## a-InGaZnO4, In atom (neighbours O at 2.12, 2.13, 2.18 and 2.24 Å; nearest metal Ga at 2.79 Å; 1.79 Å from the defect) with the most spin in its sphere at an O vacancy holding one H (charge 0; as H on metal; the missing O was bonded to 1 In, 1 Ga and 1 Zn; nearest metals Ga at 1.6 Å, In at 1.8 Å, Ga at 2.6 Å, Ga at 3.5 Å and Ga at 3.6 Å)
HSE06 on r2SCAN geometries results
remark: a learned potential made the glass; the structure isn't a minimum in HSE06; this form is never the stable one in HSE06
atomic s spin population ρs in the PAW sphere: 0.083 electrons
p-orbital spin population in the atom's PAW sphere: 0.077 electrons
spin-up minus spin-down d occupation in the atom's PAW sphere: 0.013 electrons

## MFM capacitor of tetragonal (P4mm) PbTiO3 (001) with its Ni-terminated NiAl(001) top and bottom electrodes shorted, 17 cation planes thick, ending in TiO2, CsCl-type NiAl strained to fit the film, abrupt single-domain model, at the interface that the polarization points away from
r2SCAN+rVV10 results
remark: not checked against measurements
interfacial O–Ni contact density (O in the film, Ni in the electrode): 13.3 per nm²
d_min(O_film–Ni_electrode): 1.89 Å
⟨d⟩ of O(film)–Ni(electrode) contacts: 1.89 Å
interfacial Ti–Ni contact density (Ti in the film, Ni in the electrode): 26.6 per nm²
d_min(Ti_film–Ni_electrode): 2.91 Å
⟨d⟩ of Ti(film)–Ni(electrode) contacts: 2.91 Å